DFT results

We ran MS-PBEl on a (010)-oriented surface of ruthenium copper oxide (RuCuO4) in No. 14 (t_film = 8.7 Å) and found that its work function is 6.18 eV.
We ran rev-vdW-DF2 on a (11-20)-oriented surface of Ba2PtGa intermetallic in No. 160 (t_film = 9.0 Å) and found that its work function is 2.76 eV.
When the (110) surface of CuSnSb2 in I-42d (4.3 Å film) is calculated with r2SCAN+SOC, the work function is 4.69 eV.
When a free-standing 2D crystal of bismuth sulfide (Bi3S4) in No. 166 (2 ML) is calculated with r2SCAN+D3(BJ) (remark: doubtful), the work function is 4.81 eV.